Task: estimate the PET-OMat-S (machine-learned potential) result for InBAs2 in P-4m2.
Answer: shear modulus (Hill average) 34.62 GPa, Young's modulus (Hill average) 89.88 GPa, elastic constant C11 117.9 GPa, elastic constant C12 44.13 GPa, elastic constant C13 56.73 GPa and elastic constant C33 118.0 GPa

Task: estimate the rigid-ion Morse (force field) result for ordered Mg0.75Zn0.25O in P4/mmm.
Answer: shear modulus (Hill average) 103.5 GPa, Young's modulus (Hill average) 258.8 GPa and energy relative to the Cmmm structure 0.55 meV/atom

Q: What does MACE-MPA-0 (machine-learned potential) give for cesium hafnium chloride (Cs2HfCl6) in Fm-3m?
A: The shear modulus (Hill average) is 3.72 GPa, the Young's modulus (Hill average) is 9.34 GPa, the elastic constant C11 is 10.61 GPa, the elastic constant C12 is 4.27 GPa, the elastic constant C44 is 4.14 GPa and the Poisson's ratio (Hill average) is 0.256.

Task: estimate the PET-OMat-S (machine-learned potential) result for ZnFeCo4S8 in F-43m.
Answer: shear modulus (Hill average) 47.81 GPa, Young's modulus (Hill average) 123.2 GPa, elastic constant C11 145.4 GPa, elastic constant C12 72.61 GPa and elastic constant C44 57.36 GPa

Measurements on CdF2 (Fm-3m) find a shear modulus of 33 GPa, a C11 of 184 GPa (cubic), a C12 of 66.74 GPa (fluorite, single crystal, 300 K, ultrasonic) and a C44 of 21.8 GPa (cubic).
Task: estimate the r²SCAN result for fluorite cadmium fluoride.
Answer: shear modulus (Hill average) 35.12 GPa, Young's modulus (Hill average) 95.61 GPa, elastic constant C11 190.6 GPa, elastic constant C12 76.66 GPa and elastic constant C44 25.13 GPa

Task: estimate the MACE-MPA-0+D3(BJ) (machine-learned potential) result for HgZnSe2 in P3m1.
Answer: shear modulus (Hill average) 14.70 GPa, Young's modulus (Hill average) 40.37 GPa, elastic constant C11 75.49 GPa, elastic constant C12 39.63 GPa, elastic constant C13 37.97 GPa and elastic constant C33 99.49 GPa

Q: What does SevenNet-l3i5 (machine-learned potential) give for GeCr2O4 in Fd-3m (remark: not the ground state)?
A: The shear modulus (Hill average) is 14.55 GPa, the Young's modulus (Hill average) is 42.61 GPa, the elastic constant C11 is 228.6 GPa, the elastic constant C12 is 185.4 GPa and the elastic constant C44 is 11.11 GPa.

Q: What does PET-OMat-S (machine-learned potential) give for ScAlB2N4 in Pm?
A: The shear modulus (Hill average) is 58.04 GPa, the Young's modulus (Hill average) is 156.2 GPa, the Poisson's ratio (Hill average) is 0.346, the longitudinal speed of sound in a polycrystal is 8.806 km/s, the transverse speed of sound in a polycrystal is 4.273 km/s and the elastic Debye temperature is 668.7 K.

Q: What does PET-OMAD-S (machine-learned potential) give for NbTi3Si4 in Pm?
A: The shear modulus (Hill average) is 100.2 GPa and the Young's modulus (Hill average) is 246.3 GPa.

In experiments on Ge (Fd-3m), the shear modulus is 54.5 GPa (isotropic aggregate from single-crystal elastic constants) and the Young's modulus is 132 GPa.
Q: What does PET-MAD-S 1.6 (machine-learned potential) give for simple cubic germanium?
A: The shear modulus (Hill average) is 37.67 GPa, the Young's modulus (Hill average) is 96.12 GPa, the elastic constant C11 is 164.0 GPa, the elastic constant C12 is 25.19 GPa and the elastic constant C44 is 24.39 GPa.

Q: What does GGA-PBE give for niobium arsenide (NbAs) in I41md?
A: The shear modulus (Hill average) is 88.29 GPa, the Young's modulus (Hill average) is 224.2 GPa, the elastic constant C11 is 268.1 GPa, the elastic constant C12 is 139.7 GPa, the elastic constant C13 is 110.9 GPa and the elastic constant C33 is 217.8 GPa.

Q: What does MACE-MPA-0 (machine-learned potential) give for ordered MgS0.6Se0.4 in R3m?
A: The shear modulus (Hill average) is 18.33 GPa, the Young's modulus (Hill average) is 49.19 GPa, the elastic constant C11 is 79.08 GPa, the elastic constant C12 is 44.05 GPa, the elastic constant C13 is 34.18 GPa and the elastic constant C33 is 83.32 GPa.

Q: What does PET-OMAD-S+D3(BJ) (machine-learned potential) give for ordered AlTe0.375Se0.375S0.25 in Pm?
A: The shear modulus (Hill average) is 15.82 GPa, the Young's modulus (Hill average) is 40.93 GPa and the Poisson's ratio (Hill average) is 0.294.

Task: estimate the WC result for NbWSi in P-62m.
Answer: shear modulus (Hill average) 121.6 GPa, Young's modulus (Hill average) 312.8 GPa, elastic constant C11 403.8 GPa, elastic constant C12 172.7 GPa, elastic constant C13 176.0 GPa and elastic constant C33 341.9 GPa

Q: What does MACE-MPA-0 (machine-learned potential) give for YBiH2O4 in Pm?
A: The shear modulus (Hill average) is 39.17 GPa, the Young's modulus (Hill average) is 102.8 GPa, the Poisson's ratio (Hill average) is 0.312, the longitudinal speed of sound in a polycrystal is 4.811 km/s, the transverse speed of sound in a polycrystal is 2.516 km/s and the elastic Debye temperature is 363.9 K.

Task: estimate the MACE-MPA-0 (machine-learned potential) result for InAsO4 in P3121.
Answer: shear modulus (Hill average) 12.66 GPa, Young's modulus (Hill average) 31.19 GPa, elastic constant C11 30.39 GPa, elastic constant C12 10.46 GPa, elastic constant C13 12.14 GPa and elastic constant C33 49.25 GPa

Q: What does r²SCAN give for Cd2HfO4 in Pbam?
A: The shear modulus (Hill average) is 50.41 GPa and the Young's modulus (Hill average) is 135.1 GPa.

Task: estimate the MACE-MPA-0 (machine-learned potential) result for scandium borate (ScBO3) in Pmmn.
Answer: shear modulus (Hill average) 31.35 GPa, Young's modulus (Hill average) 87.01 GPa, Poisson's ratio (Hill average) 0.388, longitudinal speed of sound in a polycrystal 7.323 km/s, transverse speed of sound in a polycrystal 3.135 km/s and elastic Debye temperature 477.1 K

Task: estimate the EAM (force field) result for Zr2PtNi in P4/mmm (remark: doubtful: it relaxed to a cell whose proportions differ from the given one's by over 8%).
Answer: shear modulus (Hill average) 39.10 GPa, Young's modulus (Hill average) 107.1 GPa, elastic constant C11 163.9 GPa, elastic constant C12 110.0 GPa, elastic constant C13 130.5 GPa and elastic constant C33 164.8 GPa

Measurements on PbTiO3 (P4mm) find a Young's modulus of 81 GPa (298 K). Measurements on PbTiO3 (phase not stated) find a Poisson's ratio of 0.2 (approximate, ceramic with PbTiO3 main phase).
Task: estimate the PBE+U result for cubic perovskite lead titanate (Pmmm initial structure).
Answer: shear modulus (Hill average) 96.25 GPa, Young's modulus (Hill average) 244.6 GPa, Poisson's ratio (Hill average) 0.271, longitudinal speed of sound in a polycrystal 6.205 km/s and transverse speed of sound in a polycrystal 3.478 km/s

Task: estimate the PET-OMat-S (machine-learned potential) result for ZrSiC2 in P3m1.
Answer: shear modulus (Hill average) 47.77 GPa, Young's modulus (Hill average) 129.9 GPa, elastic constant C11 273.8 GPa, elastic constant C12 85.81 GPa, elastic constant C13 87.81 GPa and elastic constant C33 330.5 GPa

In the lab, unstrained GaSb (phase not stated) shows a shear modulus of 34.2 GPa (isotropic average). In the lab, unstrained GaSb (sphalerite, F-43m) shows a Young's modulus of 76 GPa. In the lab, unstrained GaSb (zincblende, F-43m) shows a Poisson's ratio of 0.31.
Q: What does PET-OMAD-S (machine-learned potential) give for gallium antimonide (GaSb) (constrained to the InSb lattice)?
A: The shear modulus (Hill average) is 23.49 GPa, the Young's modulus (Hill average) is 52.29 GPa, the elastic constant C11 is 48.16 GPa, the elastic constant C12 is 9.71 GPa, the elastic constant C44 is 26.85 GPa and the Poisson's ratio (Hill average) is 0.113.

Q: What does PET-OMAD-S (machine-learned potential) give for ZnSiPAs in P3m1?
A: The shear modulus (Hill average) is 39.33 GPa, the Young's modulus (Hill average) is 99.45 GPa, the elastic constant C11 is 130.4 GPa, the elastic constant C12 is 56.16 GPa, the elastic constant C13 is 26.57 GPa and the elastic constant C33 is 153.3 GPa.

Task: estimate the PET-OMat-S (machine-learned potential) result for ordered Sc0.625In0.375N in Pmm2.
Answer: shear modulus (Hill average) 111.6 GPa, Young's modulus (Hill average) 277.3 GPa, Poisson's ratio (Hill average) 0.243, longitudinal speed of sound in a polycrystal 7.494 km/s, transverse speed of sound in a polycrystal 4.368 km/s and elastic Debye temperature 628.5 K

Q: What does GGA-PBEsol give for ordered Ba0.5Ca0.5SnO3 in Fm-3m (constrained to the BaCaTi2O6 lattice)?
A: The shear modulus (Hill average) is 127.6 GPa, the Young's modulus (Hill average) is 330.1 GPa, the elastic constant C11 is 499.6 GPa, the elastic constant C12 is 150.3 GPa and the elastic constant C44 is 103.2 GPa.

Q: What does SevenNet-0 (machine-learned potential) give for KLaZr2O6 in P4/mmm?
A: The shear modulus (Hill average) is 77.91 GPa, the Young's modulus (Hill average) is 201.0 GPa, the elastic constant C11 is 283.0 GPa, the elastic constant C12 is 79.21 GPa, the elastic constant C13 is 99.69 GPa and the elastic constant C33 is 316.1 GPa.

Q: What does SevenNet-l3i5 (machine-learned potential) give for Ba2ZrSnO6 in P4/mmm?
A: The shear modulus (Hill average) is 89.26 GPa, the Young's modulus (Hill average) is 222.3 GPa, the elastic constant C11 is 274.2 GPa, the elastic constant C12 is 77.69 GPa, the elastic constant C13 is 81.65 GPa and the elastic constant C33 is 278.9 GPa.

Q: What does SevenNet-0 (machine-learned potential) give for ordered In0.5Al0.5N in P3m1?
A: The shear modulus (Hill average) is 68.87 GPa, the Young's modulus (Hill average) is 180.7 GPa, the elastic constant C11 is 258.7 GPa, the elastic constant C12 is 116.3 GPa, the elastic constant C13 is 98.03 GPa and the elastic constant C33 is 296.9 GPa.

Q: What does SevenNet-l3i5 (machine-learned potential) give for InGaN2 in P-4m2?
A: The shear modulus (Hill average) is 65.79 GPa, the Young's modulus (Hill average) is 171.8 GPa, the elastic constant C11 is 258.4 GPa, the elastic constant C12 is 58.17 GPa, the elastic constant C13 is 123.1 GPa and the elastic constant C33 is 199.8 GPa.

Q: What does GGA-PBEsol give for GeSnO3 in Pm-3m?
A: The shear modulus (Hill average) is 78.05 GPa, the Young's modulus (Hill average) is 203.3 GPa, the elastic constant C11 is 321.4 GPa, the elastic constant C12 is 96.39 GPa and the elastic constant C44 is 60.89 GPa.

Task: estimate the PET-OMAD-S (machine-learned potential) result for Y5GaN6 in P-6m2.
Answer: shear modulus (Hill average) 43.54 GPa, Young's modulus (Hill average) 117.8 GPa and Poisson's ratio (Hill average) 0.352

Experiment gives GaP (F-43m) a Young's modulus of 142 GPa. Experiment gives GaP (zincblende, F-43m) a shear modulus of 58 GPa (isotropic polycrystal average).
Q: What does GGA-PBEsol give for gallium phosphide (GaP) in Pa-3?
A: The shear modulus (Hill average) is 58.27 GPa, the Young's modulus (Hill average) is 141.1 GPa, the elastic constant C11 is 156.8 GPa, the elastic constant C12 is 43.76 GPa and the elastic constant C44 is 59.47 GPa.